Calculated properties

| Crystal | Symmetry | System | Method | Result |
|---|---|---|---|---|
| La2YSb2 | P4/mbm | (100) surface, 12.5 Å slab | HSE12+SOC | work function 3.20 eV |
| Ti4AuAg | P4/mmm | - | PBEsol | N(E) within ~0.4 eV of E_F 0.767 states/eV per atom |
| ThCuAsO | P4/nmm | - | PBEsol | E_form -1.99 eV/atom |
| Ni2AlP | P21/c | (010) surface, 8.2 Å slab | r²SCAN+rVV10 | surface energy 1.81 J/m^2 |
| RbScS2O8 | P-3 | point defect V_O (q = 0) (4-fold site), supercell size: 36 atoms, reference: pure elements | MACE-MPA-0 (machine-learned potential) | formation energy E_f 2.55 eV |
| HfRh6Si4 | P-6m2 | point defect Rh_Si (q = 0) (9-fold site), 33-atom supercell | HSE06 | N(E) within ~0.4 eV of E_F 0.382 states/eV per atom |
| AgC4N3 | Ima2 | - | r²SCAN+D3(BJ) | directional harmonic mean hole mass ⟨1/m_h*⟩⁻¹ 2.088 m_0 |
| Mg2Cd3STe4 | Imm2 | (100) surface, 6.7 Å slab | PBEsol+D3(BJ) | E_vac − E_CBM 3.40 eV |